| Compound | Space group | System | Theory | Remark | Result |
|---|---|---|---|---|---|
| Al$_{2}$Lu | No. 227 | jump of one host Lu atom into a neighboring Lu vacancy, 3.34 Å jump with fractional vector 0.25, 0.25, 0.25 | RPBE + a wind-force scattering model | the same calculation in r2SCAN missed its lab check; its sign is often wrong in transition metals | electromigration wind-force coefficient K, Z*$_{wind}$ × ρ, with j parallel to the jump vector (negative = force in the direction of electron flow) -284 uOhm cm |
| rhodium monosilicide | No. 62 | off-center O on Si's site | r²SCAN | not checked against measurements | relative formation energy of O (most stable site = 0) under extreme Rh-rich conditions, at which a native defect forms at no energy cost 0.00 eV; relative formation energy of O (most stable site = 0) under extreme Si-rich conditions, at which a native defect forms at no energy cost 4.17 eV; formation energy above that of the most favorable O site, for chemical potentials at the middle of their allowed range 1.06 eV |
| He + Cl system (two neutral atoms in free space) | - | lowest electronic state found, spin-unrestricted | scalar-relativistic r2SCAN | - | net number of unpaired electrons at 2 Å 1; net number of unpaired electrons at 2.2 Å 1; net number of unpaired electrons at 2.4 Å 1; net number of unpaired electrons at 2.6 Å 1 |
| gas-phase reaction VH4 → VH3 + H | - | - | a collision-limit estimate on PBE0-D3(BJ) | not checked against measurements | log₁₀ of the upper-bound high-pressure-limit rate coefficient in s⁻¹ at 200 °C -0.8; log₁₀ of the upper-bound high-pressure-limit rate coefficient in s⁻¹ at 300 °C 2.2; log₁₀ of the upper-bound high-pressure-limit rate coefficient in s⁻¹ at 400 °C 4.3 |
| a Si dangling bond (backed by two Si and one O) with As in place of the Si near the interface of HfO2/SiO2 on Si(001) | - | 0.6 Å into the Si from interface 1, the upper (001) face of Si against SiO2 | TASK | one site in one model; the same calculation in HSE06 missed its lab check | defect level (0/-2) above E$_{V}$ of silicon 0.93 eV |
| the gas-phase reaction [B(SiH3)3]2 → 2 B(SiH3)3 | - | - | ωB97M-V//PBE0-D3(BJ) | not checked against measurements | dissociation enthalpy at 298 K 224.9 kJ/mol; ΔG$_{r}$ at 298 K and 1 bar 153 kJ/mol; ΔG$_{r}$ at 500 K and 1 bar 106 kJ/mol; ΔG$_{r}$ at 700 K and 1 bar 60 kJ/mol |
| aqueous cleavage of the Si-Si bond of SiH(OH)-SiH2 in the ring SiH(OH)(SiH2)4 (a cluster model of amorphous silicon) by HF2⁻ | - | 3 further explicit waters, etchant at 1 mol/L, associative path | ωB97M-V/C-PCM//B3LYP-D4 | this method missed its lab check | ΔG(separated reactants → reactant complex) at 25 °C 25.2 kJ/mol; Gibbs energy of activation Δ‡G for TS1 measured from the isolated reactants (formation of the Si-F bond, 25 °C) 44.7 kJ/mol; Gibbs free energy at 25 °C of adduct intermediate Int1 referenced to the infinitely separated reactants 24.5 kJ/mol; free energy of the Si–Si cleavage transition state TS2 at 25 °C relative to the reactants at infinite separation 47.4 kJ/mol; Gibbs free energy of the second intermediate (bond cleaved, new group on the central atom) relative to the separated reactants at 25 °C 27.4 kJ/mol; Gibbs free energy of TS3 (2 H transfers) relative to the separated reactants at 25 °C 41.5 kJ/mol |
| the second transition state in the aqueous cleavage of the Si-H bond of Si(GeH3)3-H (a cluster model of SiGe) by F⁻ | - | 3 further explicit waters, etchant at 1 mol/L, associative path; at this point: Si-H breaks and H transfer | B3LYP-D4/C-PCM | - | interatomic distance r(Si-H) for the bond to the departing group 2.104 Å; magnitude of the imaginary frequency ν‡ 265 1/cm |
| β-Si$_{3}$N$_{4}$(0001) with NH$_{2}$ and NH coverages of 6.0 and 6.0 nm⁻² | - | etch step (*N)2(*NH)Si(OH) + HF(g) → (*N)(*NH)SiF(OH) + *NH (HF breaking the Si-N back bond (to *N)), 1.50 nm² cell | r2SCAN+rVV10 | not checked against measurements | binding energy of the reactant to the surface (negative if bound) -0.73 eV; E$_{rxn}$ (product minus isolated reactants) 0.02 eV; reaction energy ΔE at the best site identified (product minus isolated reactants) -0.16 eV |
| hydroxylated m-ZrO$_{2}$($\bar{1}$11) slab with 4.5 bridge-bonded OH per nm² of surface | - | surface Zr atom (bonded to 7 O, and to Cl of the adsorbate; 1.1 Å below the adsorbate-free surface's top heavy atom) beside reacted Si(nPr)Cl3 (split into C3H7Cl2Si (on O and Zr) and Cl (on Zr)), coverage 0.75 per nm² | r2SCAN ΔSCF on r2SCAN+rVV10 geometries | its lab check passed, but had no case like this; its calibration, in a metal, may not carry over; other products may be lower; less sure for a transition metal in a compound | zirconium 3d5/2 ionisation energy referred to the adsorbate-free surface's vacuum level after calibration against a single measured line 186.43 eV |
| Cl substituting for Co at the coincidence interface of Si-terminated CoSi2(111) with Ta-terminated WC-type TaN(0001) | - | one solute atom per 0.86 nm², matched at 7:12 surface cells, rotated by 10.9°, TaN strained by -2.2% and -2.2% | r²SCAN | this method missed its lab check; an idealized interface, with no sites tried inside the TaN; the conductor would break within itself first | Rice-Wang embrittlement energy per solute atom, signed negative for embrittlers and positive for cohesion enhancers, solute ending up on the CoSi$_{2}$ fracture surface -3.64 eV; change in work of separation per unit area, solute on the CoSi$_{2}$ fracture surface -0.68 J/m² |
| second transition state in the aqueous oxidation of the Si-Si bond of SiH-Si under the dimer of a nine-atom cage cut from Si(100) and capped with H (a cluster model of silicon) by H2O2 | - | 3 further explicit waters, etchant at 1 mol/L, multistep oxidation; at this point: Si-O forms, Si-Si breaks, O-O breaks and 2 H transfers | B3LYP-D4/C-PCM | - | r(Si–Si_leaving) 2.472 Å; magnitude of the imaginary frequency ν‡ 493 1/cm; r(Si–O, forming) 2.523 Å; angle between the forming bond and the leaving-group bond 42 ° |
| amorphous SiO2 with one OH group to six Si (modelled as Si36O75H6) | - | reaction Si-O + HF → Si-F + H-O of one molecule with one Si-O bond, at one 1.61 Å bond picked as typical, with the attacked Si bonded to 4 O, and the leaving O to 2 Si at an angle of 156° to the bond, before the molecule comes | r2SCAN+rVV10 | the glass is a bond-switching model | Bader charge on Si at the site of attack 3.27 e; partial charge (Bader) on the leaving O -1.63 e |
| amorphous Ta2O5 with 4.7 OH per nm² | - | H2 adsorbed on a full inhibitor layer of butanethiol (bound by BuSH + OH* → C4H9S* + H2O; 3.1 per nm²), 1.27 nm² cell, gas at 10 Pa | transition-state theory on r2SCAN+rVV10 | this method missed its lab check on layers' densities and losses; one patch of a glass that a learned potential made; the slab has a lower form | log10 θ$_{mol}$,eq (fractional, non-reactive) at 250 °C -8.7 |
| bare (101)-oriented anatase TiO$_{2}$ substrate | - | ordered monolayer of the sulfonic acid C6H6O3S (R-SO3H → RSO3* + H*, R = phenyl, H* on a surface anion) | optB88-vdW on rev-vdW-DF2 geometries | this kind of calculation missed its lab check | surface coverage that minimizes the energy per molecule (out of 2.58, 3.45 and 5.17) 2.58 molecules/nm² |
| methylated amorphous SiO2 (a model of SiOCH), with 2.8 Si-CH3 and 1.4 OH per nm² | - | reaction [C2H3O2]* + RuCpEt(CO)2 → [C2H3O2]Ru(C5H5)Et(CO)* + CO (RuCpEt(CO)2 = dicarbonyl(cyclopentadienyl)(ethyl)ruthenium) at a full inhibitor layer of acetic acid (bound by AcOH + OH* → C2H3O2* + H2O; 0.7 per nm²), 1.45 nm² cell, gas at 10 Pa | transition-state theory on rev-vdW-DF2//r2SCAN+rVV10 | not checked against measurements; an unconfirmed saddle; one patch of a glass that a learned potential made; the slab may have a lower form; with estimated vibrations | log10 k$_{fwd}$ (k$_{fwd}$ in s⁻¹, adsorbed reactant) at 250 °C -11.1 |
| SiO2 on Si(001) (model 2) | - | Si dangling bond (backed by three Si, a centre of the Pb family) (charge -1; 1.2 Å into the Si from the interface; nearest its centre are Si at 0.0 Å, Si at 2.3 Å and Si at 2.3 Å) in a stack | PBEsol on HSE06 geometries | atoms' shifts narrowly missed their lab check; one small model of the interface | initial-state contribution to the defect-induced O 1s binding-energy shift ΔE$_{B}$ of an individual atom 3.9 Å from the defect center (algebraically lower of 2 distinct shifts at that distance) -0.36 eV; defect-induced O 1s XPS binding energy shift in the initial-state approximation for the one atom of the higher-valued of 2 types located 3.9 Å from the center of the defect -0.29 eV; initial-state Si 2p XPS shift produced by the defect at a single atomic site 4.0 Å from its center -0.38 eV |
| clean Mo(110) surface | - | C atom (bonded to H, 2 C and Co, and to 2 Mo of the surface) of intact adsorbed CoCp2, coverage 0.89 per nm² | PBEsol ΔSCF on r2SCAN+rVV10 geometries | not checked against measurements; partly dissociated, with a bond stretched by over 18% | E$_{B}$(C 1s) + Φ(adsorbate-free surface) − E$_{B}$(C 1s of C bonded to 4 H in gas-phase CH$_{4}$) -1.11 eV |
| Cu4 cluster adsorbed on clean GaN(10$\bar{1}$0) | - | lowest form found, unreacted with the surface | rev-vdW-DF2 | the same calculation in r2SCAN+rVV10 missed its lab check; the flat form isn't level | binding energy per atom relative to isolated adatoms (positive = bound) 0.56 eV; reaction energy for cluster(N) → cluster(N−1) + isolated adatom, all adsorbed 0.67 eV; excess energy per atom relative to the bulk metal 0.84 eV; E$_{bind}$ per atom, free-atom reference (positive = stable) 2.76 eV; dissociation energy into adsorbed 2-atom and 2-atom clusters 0.68 eV |
| MFM capacitor at V = 0 (film: Pca21 Hf$_{0.5}$Zr$_{0.5}$O$_{2}$ (001), both electrodes: Mo (110)) | - | 8 cation planes thick, ordered alloy, bcc Mo strained to fit the film, abrupt single-domain model, polarization counted from cubic fluorite, with 1/2 O removed and 1/2 N added for each outermost cation at its top interface, polarized toward the top interface | TASK on r2SCAN+rVV10 geometries | the same calculation in HSE06 missed its lab check | electron Schottky barrier height with polarization pointing away from the interface 1.94 eV; electron barrier Φ$_{e}$ at the interface with positive bound polarization charge 1.65 eV; hole Schottky barrier height with polarization pointing away from the interface 3.42 eV; Schottky barrier for holes Φ$_{Bp}$ (P toward the contact) 3.70 eV |
| the reaction Ru(acac)3(g) + [Al(N(CH3)2)3]2(g) → Ru(s) + 2 Al(N(CH3)2)2(acac)(g) + Hacac(g) + 2 CH3NCH2(g) + 1/2 H2(g) | - | Hacac: acetylacetone (enol), acac: acetylacetonate | RPBE//rev-vdW-DF2 | this method missed its lab check, putting depositions too far uphill | electronic reaction energy ΔE$_{r}$ -1.54 eV; reaction free energy at 200 °C with each gas at 1 bar -4.89 eV; reaction free energy at 300 °C with each gas at 1 bar -5.51 eV; reaction free energy at 400 °C with each gas at 1 bar -6.12 eV |
| clean (110) surface of NiAl | - | surface Ni atom (bonded to 6 Al and 4 Ni, and to Si of the adsorbate; 0.1 Å below the adsorbate-free surface's top heavy atom) beside reacted SiH(NMe2)3 (split into C6H18N3Si (on Al and Ni) and H (on Ni)), coverage 1.08 per nm² | RPBE ΔSCF on r2SCAN+rVV10 geometries | its lab check passed, but had no case like this; other products may be lower | Ni 2p3/2 core-level binding energy (CLBE, Fermi-level reference, aligned to one measured peak) 853.34 eV; Ni 2p3/2 core-level shift with respect to the substrate line 0.47 eV |
| the reaction MoO2Cl2* → MoO2Cl* + Cl* on Mo/Si-terminated tetragonal MoSi2(110) | - | - | RPBE//rev-vdW-DF2 | it probably has a faster way to split | forward barrier E$_{a}$,fwd, referenced to the adsorbed reactant 0.27 eV; energy of the activated complex relative to the reactant in the gas phase -1.66 eV |
| copper dialuminide | No. 140 | F$_{\mathrm{i}}$ migration, in the fastest direction, along [001], under 1 bar of F2, as if the solution stayed dilute and no compound formed | r2SCAN + harmonic transition-state theory | not checked against measurements; beyond the dilute limit, so only a formal value | log10 permeability in atoms/(m·s) at 100 °C 56.9; log10 permeability in atoms/(m·s) at 400 °C 39.6; log10 permeability in atoms/(m·s) at 800 °C 31.7 |